hydroxylated monoclinic HfO2(001), with 7.6 bridging OH per nm², then modified (OH replaced by Br: 3.8 per nm²), recoil ejection of Br from the surface, kick along the outward normal to the Br atom, which has 2 Br-Hf bonds to the surface and lies 0.87 Å below the highest atom, 1.06 nm² cell at 0 K
functional: RPBE on r²SCAN geometries
remark: not checked against measurements
frozen-atom removal energy (to take neutral Br far away with every atom frozen): 4.81 eV